First-principles data

According to the RPA on formation and cohesion (on r²SCAN's orbitals), F4O3TaV [Pm, monoclinic] has a formation energy by the RPA of -2.84 eV per atom. According to r²SCAN, CaMnN3Ti [Pnma, orthorhombic] has an energy of formation of -1.30 eV per atom. At the r²SCAN level, the B6Be4H27Li(110) surface [P42, tetragonal] (remark: perhaps lowered by a distortion) shows a surface energy of 0.05 J/m². At the r²SCAN level, InO4Pa [P21212, orthorhombic] shows a shear modulus of 42 GPa and a Young's modulus of 110 GPa. Experiment gives Be3N2 (α, cubic, Ia-3) a formation enthalpy of -140.6 kcal/mol, or -1.219 eV/atom (298 K). According to r²SCANh, Be3N2 [Cmc21] has an energy of formation of -1.01 eV per atom. At the r²SCAN+rVV10 level, the Ba2Bi3Cs3Sr(131) surface [Amm2, orthorhombic] (remark: may be polar) shows a surface energy of 0.44 J/m². According to r²SCAN+rVV10, Cd4SiAs2Te3 [C2] has a calculated least direct gap of 0.92 eV. According to r²SCAN, Co2NNb4 [Fd-3m, cubic] has a bulk modulus of 231 GPa. At the r²SCAN+rVV10 level, BiInTe3 [P21/m] shows a net moment of 0.00 μB per atom. According to r²SCAN+rVV10, Se2Te3Zn5 [P2221, orthorhombic] has an energy of formation of -0.64 eV per atom. At the PET-OMat, harmonic, on a structure that the potential relaxed and DFT didn't level, MnO5ScTi [Pnma, orthorhombic] shows a lowest optical phonon at Γ (negative if imaginary) by a learned potential of -164 cm⁻¹, a highest phonon at Γ without the LO shift by a learned potential of 722 cm⁻¹, a lowest phonon among the waves that double the cell (negative if imaginary) by a learned potential of -155 cm⁻¹, a most imaginary phonon (negative, or 0 if there is none) by a learned potential of -164 cm⁻¹ and a top of the phonon spectrum by a learned potential of 867 cm⁻¹. At the r²SCAN level, Na4TlNiO3 [P4/mmm] shows a shear modulus of 14 GPa and a Young's modulus of 39 GPa. At the r²SCAN level, Ga2HfO3 [Cmcm] shows a volume of 18.9 Å³ per atom. At the r²SCAN level, the aluminum monoxycarbide(01-12) surface [R-3m, rhombohedral] shows an ionization potential of 3.36 eV. At the r²SCAN+rVV10 level, V3AlBi [R3m] shows an energy of formation of -0.16 eV per atom. At the r²SCAN level, Cu5Sc3 [P21, monoclinic] (non-spin-polarized) shows an energy of formation of -0.21 eV per atom. According to r²SCAN with independent particles and HSE06's gap, where absorption reaches 1 per μm, La3O6Y [C2/m, monoclinic] (gap: HSE06, wavelength: 420, thickness: 500) (remark: by direct transitions alone, 0.38 eV above the indirect gap) has a photon energy at which absorption reaches 1 per μm of 5.65 eV. At the diffusion Monte Carlo on cohesion (with LDA's fixed nodes) level, OTeZr [P4/nmm, tetragonal] shows a cohesive energy by diffusion Monte Carlo of 6.15 eV per atom. According to r²SCAN, LaN5Zr3 [R3, rhombohedral] has a density of 6.82 g/cm³, an energy above competing phases of 202 meV/atom and a cohesive energy of 6.60 eV/atom. According to PBEsol, C2MoTi [P63/mmc, hexagonal] has an energy of formation of -0.62 eV per atom. At the PBEsol level, IrRuSn6 [P4/n, tetragonal] shows a volume of 22.0 Å³ per atom. At the PET-MAD, harmonic, on a structure that the potential relaxed and DFT didn't level, BiIn3Te6 [P21/m] shows a lowest optical phonon at Γ (negative if imaginary) by a learned potential of 3 cm⁻¹, a highest phonon at Γ without the LO shift by a learned potential of 208 cm⁻¹, a lowest phonon among the waves that double the cell (negative if imaginary) by a learned potential of 1 cm⁻¹, a most imaginary phonon (negative, or 0 if there is none) by a learned potential of 0 cm⁻¹, a top of the phonon spectrum by a learned potential of 208 cm⁻¹ and a mean phonon frequency by a learned potential of 94 cm⁻¹. According to LDA, Mn2AlGe [I4/mmm] has a magnetisation with spins free to turn of 0.00 T and a lead of the lowest order, collinear or not, over parallel spins of 46 meV per magnetic atom. At the HSE06 level, Al6Ni6O18SrTi [R-3, rhombohedral] shows a calculated least direct gap of 3.75 eV and a density of 5.13 g/cm³. At the r²SCAN+rVV10 level, YbYI5 [C2/m] shows a volume of 40.8 Å³ per atom. At the r²SCAN+rVV10 level, O5RuV [P21/c, monoclinic] shows a calculated band gap of 0.52 eV. According to r²SCAN+rVV10, BaCuO3Y [Cmce, orthorhombic] has a density of 5.68 g/cm³, an energy above competing phases of 53 meV/atom and a cohesive energy of 5.93 eV/atom. At the r²SCAN+rVV10 level, Ni2SiTe4 [P3m1, trigonal] shows a volume of 24.2 Å³ per atom. According to r²SCAN, the As2CrNb(01-11) surface [P-3m1, trigonal] has a surface energy of 1.21 J/m². According to r²SCAN+rVV10, AsBrO4Te [I4/mmm, tetragonal] has a volume of 20.1 Å³ per atom. According to HSE06, Ba2Mn2O5 [C2, monoclinic] has a calculated least direct gap of 2.80 eV, a calculated band gap with spin-orbit coupling of 2.78 eV, a density of 5.95 g/cm³ and an energy above competing phases of 32 meV/atom. At the r²SCAN+U level, Al3Li3MnO7 [Cm, monoclinic] shows an energy of formation of -2.83 eV per atom.